Calculated properties

| Compound | Space group | Case | Method | Remark | Computed Eg [eV] | observed |
|---|---|---|---|---|---|---|
| TmBi2O4I | P4/mmm | - | HSEsol | doubtful | 2.25 | - |
| FeCo4Mn | P3m1 | - | DFT (r2SCAN) | - | 0.00 | - |
| Ag2ZnGeTe4 | I-4 | shear strain of +1.2% between the [100] and [001] directions | hybrid DFT (HSE06) | - | 0.87 | - |
| Ca2La4Sn2AsN | I4/mmm | - | HISS | - | 0.00 | - |
| CdZnSeTe | P3m1 | biaxially strained by -4.5% in the (0001) plane | B3LYP | - | 1.05 | - |
| B2PAs | P-4m2 | -3.6% uniaxial strain along [100], other dimensions held | DFT-PBEsol | - | 0.53 | - |
| Hf4C2AsTe | P-6m2 | - | HSEsol | - | 0.00 | - |
| HfPt2S5Se | P3m1 | - | HISS | - | 1.33 | - |
| NaSrAlH6 | F-43m | shear strain of +3% between the [001] and [110] directions | r2SCANh | - | 3.80 | - |
| YSc2In3Se6 | C2/m | - | r2SCAN50 | - | 2.65 | - |
| ilmenite-type ZnTiO3 | R-3 | under uniaxial strain of +2.25% in the [0001] direction | rev-vdW-DF2 | - | 3.04 | unstrained ZnTiO3 (R-3): band gap 3.1 eV |
| CaMgCu | I4mm | - | HSE12s | - | 0.00 | - |
| CaAu2GeS2Se2 | C2 | - | HSE12 | - | 2.24 | - |
| Cs3NbO2S2 | Imm2 | - | PBEsol+U | - | 3.15 | - |
| CaB2C2 | Pnnm | - | hybrid DFT (HSE06) | - | 0.84 | - |
| CsKRb2Mg4P4 | I4mm | biaxially strained by -1% in the (100) plane | GW (G0W0@r2SCAN) | - | 2.76 | - |
| Zn3BiI3 | Pm | on the lattice of Zn3SbI3 | MS-PBEl | - | 0.46 | - |
| SrRhNi | Imma | - | HISS | - | 0.00 | - |
| Y2AlSi2 | Immm | - | hybrid DFT (HSE06) | - | 0.00 | - |
| TaBTe | R-3m | - | LDA (VWN) | - | 0.00 | - |
| Cs4Si2AsP3 | Cm | - | hybrid DFT (HSE06) | - | 1.95 | - |
| BaCaSe2 | P4/mmm | - | DFT-PBEsol | - | 1.81 | - |
| NiCo2GeSi2 | P4mm | - | HISS | - | 0.00 | - |
| RhPS | P213 | in the unit cell of RhPSe | DSH | - | 1.83 | - |